First-principles data

With revTPSS, we obtain for Mg8SnSi2Ge in I4/mmm (remark: doubtful: it includes the strain energy of another functional's geometry) an energy of mixing from Mg4SiGe and Mg4SnSi in the P4/mmm structure of 2.289 meV/atom.